Computed values

- W2MoTe2S2Se2, sheet: GGA-PBEsol energy of mixing from W2MoS4Se2 and W2MoTe4Se2 as such sheets 2.664 meV/atom
- W₂MoTeS₃Se₂, free-standing 2D crystal: r²SCAN energy of mixing from W2MoS4Se2 and W2MoTe4Se2 as such sheets 5.599 meV/atom